Relaxed structures from a DFT study of P on Ge's site next to a vacancy of Ge in GeO2 (P3121)

They can include metastable forms and reference structures, such as a clean host or a free molecule. Learned potentials proposed many of the starting structures, and made any amorphous part.

A periodic cell (Ge40O84P, charge -1), relaxed in HSE06:
125
Lattice="-2.533 4.3873 -11.3955 12.6649 -4.3873 0 -10.1319 -8.7745 0" pbc="T T T"
Ge -6.201 -2.139 -11.386
Ge -1.163 -1.889 -11.354
O 3.614 -0.518 -10.919
O 0.796 -4.831 -10.839
O -1.866 -0.379 -10.818
O -9.247 -4.892 -10.746
O -6.795 -0.662 -10.719
O -4.116 -5.305 -10.57
O 6.976 0.655 -10.494
O 1.333 1.094 -10.264
O -6.307 -3.413 -10.214
O 1.276 -7.496 -10.101
O -1.238 -3.05 -10.051
O 4.011 -3.085 -10.112
O 8.908 -1.637 -10.066
O -4.2 1.387 -9.928
Ge 2.439 -0.124 -9.682
Ge -5.252 -4.574 -9.484
Ge -10.347 -4.364 -9.498
Ge -0.236 -4.366 -9.509
Ge 4.855 -4.443 -9.451
Ge -2.922 0.173 -9.533
Ge 7.731 -0.448 -9.393
O 1.433 -1.442 -9.149
O -1.235 -5.693 -8.987
O -3.939 -1.157 -9.019
O -1.181 3.089 -8.958
O -6.348 -5.771 -8.873
O 3.666 -5.581 -8.888
O 6.368 -1.306 -8.747
O -1.524 -8.356 -8.154
O -4.324 -3.862 -8.2
O 3.232 0.367 -8.204
O -1.901 0.576 -8.177
O 5.811 -4.006 -8.055
O 0.712 -3.902 -8.118
O -9.517 -3.798 -8.071
Ge 1.392 -2.366 -7.671
Ge -3.775 -2.29 -7.702
Ge -6.29 -6.916 -7.569
Ge -1.127 -6.751 -7.595
Ge -1.195 2.046 -7.581
Ge 3.697 -6.638 -7.491
Ge 6.424 -2.491 -7.477
O -2.111 -2.437 -7.237
O -4.651 -7.195 -7.062
O -7.297 -2.527 -7.058
O 2.987 -2.64 -7.034
O 0.418 1.752 -7.003
O 0.447 -6.755 -6.885
O 8.065 -2.703 -6.94
O 0.447 -1.606 -6.421
O -2.171 -6.177 -6.328
O -4.677 -1.766 -6.307
O 0.448 -10.464 -6.238
O -7.162 -6.299 -6.199
O 2.88 -5.948 -6.117
O 5.52 -1.849 -6.139
Ge -1.183 -1.886 -5.869
Ge -3.764 -6.477 -5.741
Ge 6.36 -6.373 -5.741
Ge 3.865 -2.039 -5.656
Ge -8.806 -6.418 -5.644
Ge 8.984 -2.006 -5.632
Ge 1.238 -6.091 -5.448
O -4.474 -4.958 -5.298
O -1.749 -0.348 -5.26
O -1.779 -9.238 -5.143
O 3.369 -9.224 -5.115
O 5.84 -4.833 -5.121
O 3.289 -0.478 -5.142
O 0.639 -4.655 -4.735
O -1.389 -3.008 -4.588
O -6.402 -3.13 -4.432
O -8.899 -7.544 -4.305
O -3.787 -7.496 -4.326
O 1.289 -7.411 -4.283
O 3.782 -3.111 -4.295
O 8.942 -3.07 -4.257
Ge -5.39 -4.44 -3.91
Ge -2.725 -8.756 -3.764
Ge 2.349 -8.681 -3.796
Ge 4.834 -4.387 -3.773
Ge 9.982 -4.406 -3.819
Ge 2.342 0.008 -3.764
Ge -0.578 -3.987 -3.38
O 1.358 -10.038 -3.333
O -6.415 -5.711 -3.292
O -3.661 -1.343 -3.293
O 3.841 -5.687 -3.208
O -1.276 -5.595 -3.159
O 1.446 -1.381 -3.195
O 6.434 -1.305 -3.204
O -4.367 -4.02 -2.593
O 11.016 -3.919 -2.5
O -6.799 -8.299 -2.419
O -1.71 -8.272 -2.438
O 3.32 -8.265 -2.4
O 5.836 -3.924 -2.426
O 0.828 -3.546 -2.322
Ge -3.377 -2.647 -2.13
Ge 1.479 -11.143 -1.999
O -1.745 -3.171 -2.041
Ge -6.21 -6.743 -1.905
Ge -1.127 -6.728 -1.872
Ge 6.495 -2.419 -1.869
Ge 3.949 -6.744 -1.827
P 1.41 -2.19 -1.829
O 2.927 -2.532 -1.468
O 3.112 -11.313 -1.433
O -4.56 -6.977 -1.419
O 5.608 -6.999 -1.353
O 0.517 -6.911 -1.337
O 8.096 -2.752 -1.295
O 0.546 -10.506 -0.673
O 8.391 -6.442 -0.689
O 0.77 -1.482 -0.729
O 5.518 -1.768 -0.584
O -7.066 -6.141 -0.509
O 3.021 -6.064 -0.507
O -2.017 -6.278 -0.443
Ge 6.738 -6.457 -0.127
Ge 3.879 -2.021 -0.057
Ge -0.953 -11.071 -0.009
Ge 3.941 -10.743 -0.014

A periodic cell (Ge40O84P, charge -1), relaxed in DD-r2SCAN (33.9% exact exchange):
125
Lattice="-2.4979 4.3265 -11.2657 12.4895 -4.3265 0 -9.9916 -8.653 0" pbc="T T T"
Ge -6.078 -2.117 -11.259
Ge -1.114 -1.874 -11.233
O 3.575 -0.514 -10.796
O 0.802 -4.768 -10.719
O -1.826 -0.386 -10.712
O -9.101 -4.823 -10.631
O -6.688 -0.657 -10.612
O -4.062 -5.235 -10.486
O 6.899 0.654 -10.353
O -6.2 -3.359 -10.079
O 1.328 1.078 -10.136
O 1.266 -7.399 -9.986
O 3.966 -3.052 -9.987
O 8.768 -1.651 -9.989
O -1.212 -3.02 -9.94
O -4.153 1.327 -9.814
Ge 2.407 -0.144 -9.57
Ge -5.176 -4.54 -9.38
Ge -10.203 -4.328 -9.395
Ge -0.231 -4.33 -9.402
Ge -2.882 0.137 -9.441
Ge 4.794 -4.408 -9.346
Ge 7.63 -0.475 -9.293
O 1.417 -1.458 -9.054
O -1.211 -5.655 -8.896
O -3.871 -1.194 -8.931
O -1.157 3.005 -8.871
O -6.25 -5.743 -8.789
O 3.626 -5.548 -8.797
O 6.283 -1.33 -8.657
O -1.487 -8.289 -8.056
O -4.253 -3.861 -8.096
O 3.192 0.317 -8.096
O -1.877 0.528 -8.089
O 5.738 -3.993 -7.955
O 0.703 -3.883 -8.016
O -9.386 -3.785 -7.971
Ge 1.395 -2.366 -7.586
Ge -3.696 -2.304 -7.618
Ge -6.184 -6.859 -7.48
Ge -1.087 -6.698 -7.513
Ge -1.159 1.976 -7.504
Ge 3.667 -6.585 -7.405
Ge 6.353 -2.493 -7.389
O -2.046 -2.441 -7.158
O -4.555 -7.105 -6.986
O 2.978 -2.628 -6.962
O -7.166 -2.523 -6.979
O 7.984 -2.683 -6.873
O 0.443 1.703 -6.933
O 0.475 -6.679 -6.817
O -2.105 -6.116 -6.251
O 0.475 -1.597 -6.345
O 0.475 -10.341 -6.168
O -4.577 -1.762 -6.236
O -7.033 -6.229 -6.122
O 5.472 -1.841 -6.061
O 2.875 -5.88 -6.043
Ge -1.142 -1.865 -5.806
Ge -3.688 -6.386 -5.673
Ge 6.298 -6.29 -5.677
Ge -8.665 -6.336 -5.583
Ge 3.829 -2.018 -5.592
Ge 8.883 -1.986 -5.573
Ge 1.245 -6.011 -5.393
O -4.39 -4.882 -5.229
O -1.73 -0.345 -5.219
O -1.75 -9.115 -5.097
O 3.334 -9.095 -5.07
O 5.767 -4.766 -5.076
O 3.241 -0.479 -5.085
O 0.644 -4.586 -4.695
O -1.342 -2.944 -4.51
O -6.296 -3.079 -4.364
O -3.731 -7.396 -4.271
O -8.773 -7.441 -4.249
O 1.28 -7.308 -4.229
O 3.732 -3.075 -4.241
O 8.823 -3.034 -4.205
Ge -5.306 -4.386 -3.852
Ge 2.325 -8.573 -3.758
Ge 9.846 -4.364 -3.779
Ge -2.688 -8.654 -3.726
Ge 4.769 -4.346 -3.733
Ge 2.307 -0.008 -3.713
O 1.354 -9.929 -3.312
O -6.311 -5.658 -3.254
Ge -0.545 -3.953 -3.341
O 3.801 -5.649 -3.183
O -3.592 -1.361 -3.249
O 6.349 -1.321 -3.177
O -1.234 -5.549 -3.137
O 1.417 -1.379 -3.142
O -4.292 -3.988 -2.539
O 10.886 -3.897 -2.477
O -6.692 -8.214 -2.384
O -1.671 -8.195 -2.413
O 3.288 -8.186 -2.368
O 5.761 -3.905 -2.394
O 0.849 -3.544 -2.285
Ge -3.301 -2.635 -2.081
Ge 1.501 -11.019 -1.99
O -1.687 -3.166 -2.004
Ge -6.09 -6.679 -1.881
Ge -1.073 -6.671 -1.864
Ge 6.436 -2.42 -1.852
Ge 3.928 -6.684 -1.808
P 1.42 -2.198 -1.796
O 2.934 -2.508 -1.461
O 3.12 -11.172 -1.432
O -4.453 -6.91 -1.409
O 5.573 -6.921 -1.342
O 0.558 -6.84 -1.341
O 8.032 -2.737 -1.305
O 0.593 -10.383 -0.666
O 8.316 -6.36 -0.657
O 0.801 -1.509 -0.684
O 5.489 -1.769 -0.566
O -6.923 -6.071 -0.494
O 3.022 -5.997 -0.498
O -1.943 -6.214 -0.443
Ge 6.674 -6.374 -0.116
Ge 3.86 -1.996 -0.056
Ge -0.904 -10.924 -0.022
Ge 3.92 -10.599 -0.016

A periodic cell (Ge40O84P, charge -1), relaxed in r2SCAN:
125
Lattice="-2.4937 4.3191 -11.3492 12.4683 -4.3191 0 -9.9746 -8.6383 0" pbc="T T T"
Ge -6.068 -2.095 -11.334
Ge -1.109 -1.859 -11.317
O 3.555 -0.477 -10.891
O 0.805 -4.719 -10.818
O -1.813 -0.335 -10.82
O -4.067 -5.086 -10.677
O -9.079 -4.764 -10.739
O -6.68 -0.588 -10.742
O 6.737 0.744 -10.314
O 8.68 -1.612 -10.199
O 1.288 1.108 -10.168
O -6.246 -3.288 -10.079
O 1.215 -7.373 -10.038
O -1.254 -2.998 -9.995
O 3.911 -3.027 -10.02
O -4.194 1.329 -9.885
Ge 2.39 -0.136 -9.625
Ge -5.173 -4.507 -9.466
Ge -10.205 -4.328 -9.471
Ge -0.242 -4.318 -9.47
Ge -2.875 0.149 -9.511
Ge 4.777 -4.406 -9.417
Ge 7.567 -0.452 -9.37
O 1.365 -1.457 -9.119
O -1.252 -5.657 -8.982
O -3.89 -1.201 -9.015
O -1.198 2.96 -8.989
O -6.23 -5.777 -8.921
O 3.604 -5.583 -8.888
O 6.215 -1.339 -8.729
O -1.479 -8.316 -8.097
O -4.232 -3.896 -8.132
O 3.192 0.281 -8.119
O -1.856 0.479 -8.121
O 5.74 -4.039 -7.997
O 0.699 -3.909 -8.05
O -9.379 -3.839 -8.005
Ge -3.677 -2.306 -7.675
Ge -1.081 -6.695 -7.573
Ge 1.398 -2.369 -7.628
Ge -1.141 1.966 -7.566
Ge -6.147 -6.847 -7.546
Ge 3.669 -6.605 -7.457
Ge 6.353 -2.508 -7.445
O -2.001 -2.462 -7.234
O -4.492 -7.09 -7.06
O 3.015 -2.65 -7.04
O 8.017 -2.698 -6.961
O -7.12 -2.573 -7.044
O 0.494 1.693 -7.028
O 0.522 -6.698 -6.914
O -2.044 -6.076 -6.255
O -4.53 -1.745 -6.255
O 0.514 -1.591 -6.336
O 0.52 -10.296 -6.2
O -6.973 -6.168 -6.167
O 2.907 -5.869 -6.066
O 5.509 -1.836 -6.075
Ge -1.137 -1.868 -5.837
Ge -3.66 -6.352 -5.706
Ge 6.297 -6.285 -5.715
Ge -8.63 -6.309 -5.639
Ge 3.837 -2.015 -5.635
Ge 8.882 -1.974 -5.622
Ge 1.241 -6.003 -5.447
O -4.357 -4.819 -5.27
O -1.733 -0.318 -5.271
O -1.747 -9.064 -5.166
O 3.253 -0.443 -5.15
O 3.334 -9.041 -5.127
O 5.763 -4.728 -5.137
O 0.63 -4.544 -4.778
O -1.41 -2.932 -4.512
O -6.308 -3.054 -4.354
O -8.78 -7.415 -4.281
O -3.752 -7.36 -4.278
O 3.691 -3.061 -4.254
O 1.224 -7.296 -4.245
O 8.779 -3.01 -4.22
Ge -5.292 -4.376 -3.859
Ge -2.692 -8.644 -3.759
Ge 2.306 -8.563 -3.784
Ge 9.811 -4.365 -3.803
Ge 4.755 -4.346 -3.763
Ge 2.304 -0.01 -3.749
O 1.314 -9.936 -3.35
Ge -0.552 -3.955 -3.366
O -6.324 -5.674 -3.296
O -3.646 -1.368 -3.275
O 3.761 -5.665 -3.23
O -1.262 -5.569 -3.186
O 1.396 -1.404 -3.194
O 6.289 -1.335 -3.234
O -4.292 -4.019 -2.497
O 10.866 -3.943 -2.467
O -6.672 -8.245 -2.382
O -1.659 -8.237 -2.412
O 3.274 -8.212 -2.361
O 5.752 -3.939 -2.387
O 0.876 -3.588 -2.298
Ge -3.295 -2.629 -2.071
Ge 1.507 -11.023 -2.003
O -1.662 -3.159 -1.972
Ge -6.071 -6.681 -1.89
Ge -1.07 -6.68 -1.877
Ge 6.429 -2.42 -1.874
Ge 3.924 -6.684 -1.819
P 1.43 -2.21 -1.817
O 3.158 -11.177 -1.471
O 2.966 -2.526 -1.495
O -4.412 -6.935 -1.43
O 5.591 -6.946 -1.369
O 0.593 -6.841 -1.378
O 8.059 -2.735 -1.361
O 0.81 -1.508 -0.694
O 0.648 -10.383 -0.62
O 8.329 -6.317 -0.615
O -6.878 -6.048 -0.471
O 3.05 -5.961 -0.478
O 5.519 -1.746 -0.544
O -1.907 -6.208 -0.415
Ge 6.658 -6.36 -0.101
Ge 3.861 -1.981 -0.055
Ge -0.916 -10.854 -0.025
Ge 3.915 -10.574 -0.016
